{"compound": "anatase (titanium(IV) oxide)", "system": "fluorine replacing oxygen adjacent to aluminum replacing titanium (F_O–Al_Ti), charge +1, spin 1/2, about C1 symmetry, nucleus: Al with 5 O at 1.84 to 1.94 Å and 1 F at 1.90 Å, part of the defect, 1.94 Å from the atom with the most spin", "method": "DFT-HSE06", "remark": "a lower, rearranged state exists; the isotropic part lacks core polarization", "principal ²⁷Al hyperfine value (smallest in size) [MHz]": -14.2, "principal ²⁷Al hyperfine value (middle in size) [MHz]": -17.6, "principal ²⁷Al hyperfine value (largest in size) [MHz]": -17.7}
{"compound": "reaction Sc(Me-amd)Cp2* → Sc(CH3NC(CH3)NCH2)Cp2* + H* on Sc/Si-terminated ScSi(010) (axes c < a < b)", "system": "Me-amd: N,N'-dimethylacetamidinate", "method": "optB88-vdW//rev-vdW-DF2", "remark": "the same calculation in rev-vdW-DF2 missed its lab check; an adsorbate's ring lies on the surface, and has nearly left its metal; further bonds break past the saddle", "activation barrier from the adsorbed reactant [eV]": 1.07}
{"compound": "amorphous ternary oxide containing gallium and zinc in a mole ratio of 1 to 1", "system": "O atom (bonded to 1 Ga and 3 Zn; 3.24 Å from the defect) at an O vacancy with one H 2.2 Å away (charge -1; as H on metal; the missing O was bonded to 1 Ga and 3 Zn; the metals nearest to the vacant site are Zn at 1.5 Å, Zn at 1.9 Å, Zn at 2.1 Å, Ga at 2.3 Å and Ga at 3.4 Å)", "method": "DFT-r2SCAN", "remark": "not checked against measurements; a learned potential made the glass; the structure isn't a minimum in HSE06; metals trap two of the electrons; without the cell's charged background, about 0.2 eV higher per unit of positive charge; with the core hole its sign may differ", "initial-state O 1s binding-energy shift (relative to its element's mean in the defect-free film) [eV]": -0.06, "initial-state O 1s binding-energy shift (relative to the same atom without the defect) [eV]": 0.03}
{"compound": "t-ZrO2:In (P42/nmc) with 6.25% In on the cation sublattice and 1.56% charge-compensating V_O on the O sublattice", "system": "epitaxial constraint: polar phase (001), biaxial strain -2%, orientation of lowest energy for this phase, 1 SQS, Zr30In2O63", "method": "HSE06 on r²SCAN+rVV10 geometries", "remark": "the same calculation in r2SCAN+rVV10 missed its lab check", "energy relative to the polar Pca21 film [meV per formula unit]": 8.1}
{"compound": "amorphous ternary oxide containing indium and gallium in a mole ratio of 1 to 5", "system": "O atom (bonded to 1 In and 2 Ga; 3.66 Å from the defect) at an O vacancy (charge +2; the missing O was bonded to 3 Ga; nearest metals Ga at 1.8 Å, Ga at 2.0 Å, Ga at 2.3 Å, Ga at 2.5 Å and Ga at 3.2 Å)", "method": "HSE06 on r²SCAN geometries", "remark": "such values missed their lab check; a learned potential made the glass; includes a lasting rearrangement of the glass", "quadrupole coupling C_Q of ¹⁷O [MHz]": 5.62}
{"compound": "(0001) surface of β-Si3N4 bearing 6.0 NH2 and 6.0 NH per square nanometer", "system": "band of the symmetric N-H stretch of NH2 bonded to Hf and Si (one mode per cell) at the reacting site after the step N-Hf(NH2)(NMe2)2* + NH3 → N-Hf(NH2)2(NMe2)* + HNMe2 (earlier: Hf(NMe2)4 binds at N-H and loses NMe2 as HNMe2, then NH3 replaces the grafted group's NMe2 with NH2, releasing HNMe2), supercell cross-section 1.5 nm²", "method": "DFT-PBEsol", "remark": "such values missed their lab check in r2SCAN+rVV10; another conformer than in r2SCAN+rVV10; the product may have lower forms", "harmonic wavenumber [cm-1]": 3362}
{"compound": "amorphous ternary oxide containing indium and zinc in a mole ratio of 2 to 1", "system": "O atom (bonded to 4 In at 2.14 to 2.28 Å), melt-quench model no. 6, without defects", "method": "HSE06 on r²SCAN geometries", "remark": "such values missed their lab check; a learned potential made the glass", "quadrupole coupling C_Q of ¹⁷O [MHz]": -2.76}
{"compound": "tantalum(IV) carbide (TaC)", "space_group": "Fm-3m", "system": "antimony replacing tantalum (Sb_Ta)", "method": "PBEsol on r²SCAN geometries", "remark": "not checked against measurements", "solution energy (against bulk Sb and bulk Ta) [eV]": 6.23}
{"compound": "amorphous InGaZnO4 (a-InGaZnO4)", "system": "O atom (bonded to 4 Zn; 2.61 Å from the defect) at an O vacancy with one H 2.3 Å away (charge +1; as H on metal; the missing O was bonded to 1 In, 1 Ga and 2 Zn; the metals nearest to the vacant site are Ga at 2.0 Å, Zn at 2.2 Å, Zn at 2.4 Å, In at 3.0 Å and Ga at 3.1 Å)", "method": "DFT-r2SCAN", "remark": "such values missed their lab check; a learned potential made the glass; the sign means little, as η is near 1", "quadrupole coupling C_Q of ¹⁷O [MHz]": 1.60, "field-gradient asymmetry η": 0.90}
{"compound": "first transition state in the aqueous oxidation of the Si-Si bond of Si(NH2)3-SiH3 (a cluster model of silicon-rich nitride) by H2O2", "system": "3 further explicit waters, etchant at 1 mol/L, multistep oxidation; at this point: Si-O forms", "method": "ωB97M-V/SMD//B3LYP-D4", "Si-Si Wiberg bond order (bond to the leaving group)": 0.92, "intrinsic atomic orbital charge on the central Si [e]": 1.35, "intrinsic atomic orbital charge on the leaving Si [e]": 0.34, "Si-O Wiberg bond order (forming bond)": 0.16}
{"compound": "sapphire (Al2O3)", "system": "Bi on Al's site, net spin 0 μB at charge +2 and 1 μB at charge +1", "method": "DFT-r2SCAN", "remark": "such values missed their lab check", "relaxation energy (charge +2, from the geometry of charge +1) [eV]": 1.22, "Huang Rhys factor (charge +2, from the geometry of charge +1)": 28, "effective phonon energy (charge +2, along the +2/+1 configuration coordinate) [meV]": 34, "relaxation energy (charge +1, from the geometry of charge +2) [eV]": 1.43, "Huang Rhys factor (charge +1, from the geometry of charge +2)": 33, "effective phonon energy (charge +1, along the +2/+1 configuration coordinate) [meV]": 35}
{"compound": "AlN(10-10), with one NH2 on each top Al and one H on each top N", "system": "band of the N-H stretch of hydrogen-bonded NH bonded to Al and Hf (one mode per cell) at the reacting site after the step N-H* + HfCl4 → N-HfCl3* + HCl, 0.9 nm² cell", "method": "HSE06-D3(BJ)", "remark": "not checked against measurements; this method's intensities are noisy here, and weak ones by twofold or more; the product may have lower forms", "infrared intensity (per cell, field normal to the surface) [km/mol]": 10}
{"compound": "gaseous Ru(MeCp)2", "system": "name: bis(methylcyclopentadienyl)ruthenium", "method": "G0W0@ωB97X-D3(BJ)//ωB97X-D3(BJ)", "remark": "not checked against measurements", "binding energy of occupied level 7 (counted from the highest, with levels of like energy grouped) [eV]": 12.7, "binding energy of occupied level 8 (counted from the highest, with levels of like energy grouped) [eV]": 13.1, "binding energy of occupied level 9 (counted from the highest, with levels of like energy grouped) [eV]": 13.2, "binding energy of occupied level 10 (counted from the highest, with levels of like energy grouped) [eV]": 13.5, "binding energy of occupied level 11 (counted from the highest, with levels of like energy grouped) [eV]": 13.9, "binding energy of occupied level 12 (counted from the highest, with levels of like energy grouped) [eV]": 14.2}
{"compound": "gallium mononitride (GaN)", "system": "fluorine replacing nitrogen adjacent to aluminum replacing gallium (F_N–Al_Ga), charge +1, spin 1/2, about Cs symmetry, nucleus: N with 4 Ga at 1.91 to 1.97 Å, 3.75 Å from the atom with the most spin, mean of 2 alike", "method": "PBEsol on HSE06 geometries", "remark": "this charge is never the stable one", "isotropic ¹⁴N hyperfine coupling a [MHz]": 11.4, "axial ¹⁴N hyperfine coupling b (A∥ = a + 2b) [MHz]": 1.09, "quadrupole coupling eQVzz/h of ¹⁴N [MHz]": 0.47, "net spin on the atom (in its Voronoi cell) [electrons]": 0.027}
{"compound": "reaction Cu(C2H4)* → Cu* + C2H4* on Al/Cu-terminated η2-CuAl(001) (axes b < c < a)", "method": "optB88-vdW//rev-vdW-DF2", "remark": "this method puts whole depositions too far uphill", "reaction energy (each species adsorbed separately) [eV]": -0.31}
{"compound": "TiN(111) with a full NH adlayer extending the nitrogen sublattice", "system": "C atom (in C2H6Ga; bonded to 3 H and Ga; one of 2 alike) of the adsorbed product of the step N-H* + GaMe3 → N-GaMe2* + CH4, θ = 1.08 nm⁻²", "method": "RPBE ΔSCF on r²SCAN+rVV10 geometries", "remark": "not checked against measurements; an idealized termination; the product may have lower forms; the hole is probably overscreened in this small cell", "core-level C 1s binding-energy shift (relative to C bonded to 3 H and Ga in gaseous GaMe3, after adding the adsorbate-free surface's work function) [eV]": -2.75}